Li₂(O₂)Br₂ (space group C2/m, #12) by r2SCAN+rVV10 => average QTAIM charge of Li 0.91 e, average QTAIM charge of Br -0.88 e, average QTAIM charge of O -0.03 e
CaMg₂SbN (space group P4/mmm, #123) by DFT-r2SCAN => average QTAIM charge of Ca 1.37 e, average QTAIM charge of Mg 1.64 e, average QTAIM charge of Sb -2.26 e, average QTAIM charge of N -2.39 e
In₂Se (space group Cmcm, #63) by r2SCAN+rVV10 => average QTAIM charge of In 0.48 e, average QTAIM charge of Se -0.96 e
CaMg₂TeO₆ (space group R3, #146) by DFT-r2SCAN => average QTAIM charge of Ca 1.60 e, average QTAIM charge of Mg 1.76 e, average QTAIM charge of Te 3.41 e, average QTAIM charge of O -1.42 e
TcCl₄F (space group P1̄, #2) by r2SCAN+rVV10 => average QTAIM charge of Tc 1.97 e, average QTAIM charge of Cl -0.32 e, average QTAIM charge of F -0.68 e
RbKIn2I4 (space group P2/m) by r2SCAN+rVV10 => average QTAIM charge of Rb 0.81 e, average QTAIM charge of K 0.83 e, average QTAIM charge of In 0.64 e, average QTAIM charge of I -0.73 e
Eu₃InO (space group Pm3̄m, #221) by r2SCAN+rVV10 => average QTAIM charge of Eu 1.15 e, average QTAIM charge of In -1.96 e, average QTAIM charge of O -1.47 e
YZrAu (space group P21/m) by DFT-r2SCAN => average QTAIM charge of Y 1.67 e, average QTAIM charge of Zr 0.56 e, average QTAIM charge of Au -2.23 e
KCrW₂O₈ (space group P3̄m1, #164) by r2SCAN+U => average QTAIM charge of K 0.89 e, average QTAIM charge of Cr 2.02 e, average QTAIM charge of W 3.02 e, average QTAIM charge of O -1.12 e
HfNb₂Si (space group Cmcm, #63) by DFT-r2SCAN => average QTAIM charge of Hf 1.19 e, average QTAIM charge of Nb 0.24 e, average QTAIM charge of Si -1.67 e
Ba₂PtAuAs₂ (space group P6̄m2, #187) by r2SCAN+rVV10 => average QTAIM charge of Ba 1.35 e, average QTAIM charge of Pt -0.86 e, average QTAIM charge of Au -0.62 e, average QTAIM charge of As -0.61 e
EuRh₂P₂ (space group I4/mmm, #139) by DFT-r2SCAN => average QTAIM charge of Eu 1.38 e, average QTAIM charge of Rh -0.25 e, average QTAIM charge of P -0.44 e